DFT results

Crystal & Space group & Case & Theory & Result \\
\hline
Al3B4N7 & R3m & - & r²SCAN & cell parameter a 2.810 Å; unit cell dimension c 48.25 Å \\
Zn2Ni6N & P4/mmm & Hg substituting for Zn, substitution level 1/8 & DFT-LDA & electronic DOS in a window of about ±0.4 eV centered on the Fermi energy 0.796 states/eV per atom \\
GaNi3Mn & C2/c & - & DFT-LDA & electronic DOS in a window of about ±0.2 eV centered on the Fermi energy 0.718 states/eV per atom; spin polarisation in the vicinity of the Fermi level -6.21 %; largest local magnetic moment (spin contribution) 3.217 Bohr magnetons \\
CrBaS3 & P6_3/mmc & - & PBEsol+DMFT & largest long-lived d-shell local moment in the paramagnetic state 1.991 Bohr magnetons; max. d-shell μ_inst 2.561 Bohr magnetons \\